First-principles data

When a neutral Ti vacancy (V_Ti) in TiCoGe2 in P4/nmm (cell size N_atoms = 32) is calculated with r2SCAN, the density of electronic states g(E) within roughly 0.4 eV on either side of the Fermi level is 0.535 states/eV per atom. We ran vdW-DF-cx on a neutral Ge-on-Ga antisite (Ge_Ga) in Ca5GaGe2 in I4/mcm (cell size N_atoms = 32) (remark: doubtful: the average over energy may be far from the value at the Fermi level itself, and can even change the other way) and found that its density of electronic states g(E) within roughly 0.4 eV on either side of the Fermi level is 0.579 states/eV per atom.